Computed values

MnBi₂FeO₆ (No. 148) / PBEsol / volume: 11.6 Å³ per atom
Mg₂HgCdTe₄ (No. 156) / HSE06 / bulk modulus: 39 GPa
Pd₂PtC₂ (No. 5), -4.5% biaxial strain in the (010) plane, other dimensions held / r2SCAN / density of states within about 0.2 eV of the Fermi level: 0.364 states/eV per atom / mean in-plane stress, positive in tension: -25.09 GPa
Al₅Ni₄ (No. 139) / PBEsol / volume: 12.4 Å³ per atom
C₈H₄Cr₂S₈P₂ (No. 64) / rVV10 / mean electron mass: 2.56 electron masses
Mo₃Co₂NiSi₃ (No. 156), +2% uniaxial strain along [1-100], other dimensions held / mBEEF / calculated band gap: 0.00 eV
Fe₇Al (No. 225) / optB86b-vdW / density of states within about 0.2 eV of the Fermi level: 1.267 states/eV per atom / spin polarisation near the Fermi level: -8.85 % / largest spin moment on one atom: 2.236 μB
Mn₂FePd₆ (No. 69) / MACE-MPA-0 (machine-learned potential) (remark: not the ground state) / shear modulus (Hill average): 49.56 GPa / Young's modulus (Hill average): 134.1 GPa / Poisson's ratio (Hill average): 0.353 / longitudinal speed of sound in a polycrystal: 4.702 km/s / transverse speed of sound in a polycrystal: 2.242 km/s / elastic Debye temperature: 304.1 K
RhSn (No. 62), -1.2% biaxial strain in the (100) plane / SevenNet-l3i5 (machine-learned potential) (remark: doubtful: it relaxed to a cell whose proportions differ from the given one's by over 8%) / energy relative to the unstrained cell: 1.684 meV/atom / mean in-plane stress, positive in tension: -1.173 GPa
Ge3S5Te (P3m1) / HSE06+D3(BJ) / calculated band gap: 0.00 eV
MgZn2SSe2 (Imm2) / B3PW91 / volume: 23.1 Å³ per atom
Sr2CPNIBr (Pm) / HLE17 (remark: doubtful) / mean electron mass: 2.05 electron masses
Ca₃LaTe₄ (No. 65) / vdW-DF2 / calculated band gap: 0.00 eV
zinc(II) oxide (No. 156), +1.2% biaxial strain in the (0001) plane / PET-OMAD-S (machine-learned potential) / energy relative to the unstrained cell: 2.354 meV/atom / mean in-plane stress, positive in tension: 2.658 GPa
Zn2VSe4 (I-4), +2.4% biaxial strain in the (001) plane / r2SCAN / strain normal to the (001) plane: -2.556 %
ScIn2Ga2N5 (Immm) / SevenNet-0 (machine-learned potential) / volume: 11.5 Å³ per atom